With r²SCAN+rVV10, we obtain for a film of rock-salt KF(100) on tetragonal K₂PtCl₄(111) a work of separation per unit area of 0.130 J/m², a minimum interfacial distance of 2.66 Å and an interface dipole (ID) of -1.03 eV.
With r²SCAN+rVV10, we obtain for a film of cubic CsF(100) on hexagonal InN(112̄0) a work of separation per unit area of 0.868 J/m², a minimum interfacial distance of 2.31 Å and an interface dipole (ID) of -3.20 eV.
Calculations on a film of tetragonal V₈N(100) on cubic GaSb(110) with r²SCAN+rVV10 (remark: this method failed a lab check: work of separation) yield a work of separation per unit area of 2.90 J/m².
With r²SCAN+rVV10, we obtain for Fm-3m KCl(100) on I-42d CuAlTe2(110) a work of separation per unit area of 0.261 J/m², a minimum interfacial distance of 2.27 Å and an interface dipole (ID) of -1.73 eV.
Calculations on a film of hexagonal Sc₅Si₃(0001) on trigonal PtSe₂(0001) with r²SCAN+rVV10 yield a work of separation per unit area of 2.58 J/m², a minimum interfacial distance of 2.36 Å and a contact potential difference Φ(Sc₅Si₃) − Φ(PtSe₂) of -2.44 eV.
Calculations on Fm-3m NaCl(100) on Cmc21 Cs2S3(010) with r²SCAN+rVV10 yield a work of separation per unit area of 0.247 J/m², a minimum interfacial distance of 2.91 Å and an interface dipole (ID) of 0.881 eV.
Calculations on R-3m Sb2Te2Se(0001) on R-3m RbSmSe2(0001) with r²SCAN+rVV10 yield a work of separation per unit area of 0.273 J/m², a minimum interfacial distance of 3.79 Å and an interface dipole (ID) of 2.37 eV.
Calculations on a film of fcc Pt(111) on fcc Cu(111), coincidence cell 2 with r²SCAN+rVV10 yield a work of separation per unit area of 4.09 J/m², a minimum interfacial distance of 2.42 Å and a contact potential difference Φ(Pt) − Φ(Cu) of 0.853 eV.
With r²SCAN+rVV10, we obtain for P42/mnm RuO2(100) on Fm-3m InTe(110), fit 2 a work of separation per unit area of 1.48 J/m², a minimum interfacial distance of 2.27 Å and a contact potential difference Φ(RuO₂) − Φ(InTe) of 1.38 eV.
Calculations on a film of cubic LiCl(100) on cubic PtP₂(100) with r²SCAN+rVV10 yield a work of separation per unit area of 0.261 J/m², a minimum interfacial distance of 2.90 Å and an interface dipole (ID) of -0.436 eV.
With r²SCAN+rVV10, we obtain for a film of cubic KMgF₃(100) on hexagonal MoS₂(0001) a work of separation per unit area of 0.357 J/m², a minimum interfacial distance of 2.88 Å and an interface dipole (ID) of 0.295 eV.
Calculations on a film of tetragonal PbF₄(001) on rhombohedral CaPtF₆(112̄0) with r²SCAN+rVV10 yield a work of separation per unit area of 0.514 J/m², a minimum interfacial distance of 2.23 Å and an interface dipole (ID) of 0.600 eV.
Calculations on a film of trigonal SiO₂(101̄0) on β-TeO₃(011̄2) with r²SCAN+rVV10 yield a work of separation per unit area of 4.07 J/m², a minimum interfacial distance of 1.62 Å and an interface dipole (ID) of 1.02 eV.
With r²SCAN+rVV10, we obtain for Fm-3m Pt(100) on Pm-3m SrTiO3(100) (remark: this method failed a lab check: work of separation) a work of separation per unit area of 2.02 J/m².
With r²SCAN+rVV10, we obtain for Fm-3m NaF(100) on Fm-3m BaTe(100), fit 2 a work of separation per unit area of 0.325 J/m², a minimum interfacial distance of 2.88 Å and an interface dipole (ID) of -0.979 eV.
With r²SCAN+rVV10, we obtain for a film of fcc Cu(110) on cubic SrS(100), coincidence cell 2 (remark: this method failed a lab check: work of separation) a work of separation per unit area of 0.975 J/m².
Calculations on a film of cubic CdTe(100) on chalcopyrite CuInTe₂(001), coincidence cell 2 with r²SCAN+rVV10 yield a work of separation per unit area of 1.54 J/m², a minimum interfacial distance of 2.57 Å and an interface dipole (ID) of -0.00153 eV.
With r²SCAN+rVV10, we obtain for a film of hcp Tl(101̄0) on rhombohedral CdCl₂(0001), coincidence cell 2 (remark: this method failed a lab check: work of separation) a work of separation per unit area of 0.249 J/m².
Calculations on a film of tetragonal Ta₂Si(101) on orthorhombic AlGaN₂(010) [wurtzite (10-10)], coincidence cell 2 with r²SCAN+rVV10 (remark: this method failed a lab check: work of separation) yield a work of separation per unit area of 2.51 J/m².
With r²SCAN+rVV10, we obtain for the Ni(001)/La₂SiO₅(1̄01) (X1 oxyorthosilicate structure) interface (remark: this method failed a lab check: a work of adhesion's change between two substrates) an interface separation energy of 1.45 J/m², a metal–substrate work of adhesion Wa (not exceeding 2σ_metal) of 1.45 J/m² and a Young's contact angle of 120 degrees.
With r²SCAN+rVV10, we obtain for the Ag(001)/Ti₂N(111) (anti-rutile structure) interface an interface separation energy of 2.26 J/m², a metal–substrate work of adhesion Wa (not exceeding 2σ_metal) of 2.26 J/m², a Young's contact angle of 41.9 degrees and a separation between the metal and substrate slabs of 2.19 Å.
Calculations on a film of cubic CaTe(100) on cubic InSb(100), coincidence cell 2 with r²SCAN+rVV10 yield a work of separation per unit area of 0.704 J/m², a minimum interfacial distance of 3.19 Å and an interface dipole (ID) of -0.856 eV.
Calculations on a film of cubic KBr(110) on cubic Mg₂Sn(110), coincidence cell 2 with r²SCAN+rVV10 yield a work of separation per unit area of 0.554 J/m², a minimum interfacial distance of 2.92 Å and an interface dipole (ID) of -1.97 eV.
With r²SCAN+rVV10, we obtain for a film of cubic SrF₂(111) on ferroelectric orthorhombic HfO₂(100) a work of separation per unit area of 1.37 J/m², a minimum interfacial distance of 2.13 Å and an interface dipole (ID) of -1.79 eV.
With r²SCAN+rVV10, we obtain for a film of hexagonal V₂AlC(0001) on layered LiNbO₂(0001) (remark: this method failed a lab check: work of separation) a work of separation per unit area of 0.965 J/m².
With r²SCAN+rVV10, we obtain for a film of hexagonal MoS₂(0001) on ilmenite-type CaSnO₃(0001) a work of separation per unit area of 0.454 J/m², a minimum interfacial distance of 3.11 Å and an interface dipole (ID) of 0.675 eV.
Calculations on a film of cubic Ta₃Al₂C(100) on rock-salt KI(100) with r²SCAN+rVV10 (remark: this method failed a lab check: work of separation) yield a work of separation per unit area of 0.810 J/m².
Calculations on P63/mmc TaS2(0001) on P6/mmm ZrB2(10-11) with r²SCAN+rVV10 yield a work of separation per unit area of 1.82 J/m², a minimum interfacial distance of 1.94 Å and a contact potential difference Φ(TaS₂) − Φ(ZrB₂) of 2.04 eV.
With r²SCAN+rVV10, we obtain for a film of antifluorite Na₂Te(111) on orthorhombic CsS(010) a work of separation per unit area of 0.233 J/m², a minimum interfacial distance of 2.74 Å and an interface dipole (ID) of 0.00191 eV.
With r²SCAN+rVV10, we obtain for bilayer GeAs₂ a separation energy per unit area of 0.325 J/m², an interlayer shear force constant per unit area of 20.5 GPa/nm and a vdW gap between facing atomic planes of 1.35 Å.
Calculations on I4/mmm Ca2ZnN2(001) on P2/c ScNbO4(010) with r²SCAN+rVV10 yield a work of separation per unit area of 1.52 J/m², a minimum interfacial distance of 2.19 Å and an interface dipole (ID) of -2.06 eV.
With r²SCAN+rVV10, we obtain for a film of bcc Mo(110) on rhombohedral MgCN₂(011̄2) (remark: this method failed a lab check: work of separation) a work of separation per unit area of 1.18 J/m².